compound & space group & system & theory & remark & result \\
\hline
Pb2Si3O8 & C2/m, monoclinic & - & LDA & doubtful: it includes the strain energy of another functional's geometry & ΔEf -2.56 eV atom⁻¹ \\
FeCu & P4/mmm & - & PBEsol & - & bulk elastic modulus 170 GPa \\
TaNbVN3 & P3m1, trigonal & +1.5% (0001) biaxial strain & rev-vdW-DF2 & - & atomic volume 10.4 Å³ per atom \\
IrNi & I41/amd, tetragonal & - & HISS & - & atomic volume 12.1 Å³ per atom \\
Hf3SSeTe4 & P3m1 & - & r2SCAN+D3(BJ) & - & electronic density of states near the Fermi level (within about 0.2 eV) 0.143 states/eV per atom \\
Zr3SnSi & Cmmm, orthorhombic & - & PET-OMat-S (machine-learned potential) & - & ΔEf -0.68 eV atom⁻¹ \\
CrFe3 & P4/mmm, tetragonal & - & BLYP & doubtful & magnetic moment per atom 1.49 μB per atom \\
AlHfTaO6 & P42nm & on the lattice of AlGeTaO6 & G0W0+BSE & - & binding energy of the lowest zero-momentum exciton 0.627 eV; RI at 589 nm (incl. excitons) 2.107 \\